Simulation summary

Formula  Space group  Functional  Remark  Magnetic moment [μB per atom]
BLi12Na3O48ScV15  P1  PBEsol  -  0.0
CoIrSc4  F-43m  r2SCAN  the magnetic order is undecided  0.1
K3MoO5  C2/c  r2SCAN+U  -  0.1
Bi2Na4Pt3  P-62m  r2SCAN  -  0.0